Calculations on the point defect V_Al in corundum (Al2O3) (charge 0, spin 3/2, about C3 symmetry, nucleus: Al with 6 O at 1.86 to 1.97 Å, 3.0 Å from the atom with the most spin, mean of 3 alike) with HSE06 (remark: the ground state is unsure) yield an aluminum-27 nuclear quadrupole coupling eQV_zz/h of 1.39 MHz, an EFG asymmetry (Vxx − Vyy)/Vzz of 0.29, an integrated spin magnetization in the atom's Voronoi volume of -0.002 electrons and an atomic p spin population ρp (PAW sphere) of -0.001 electrons.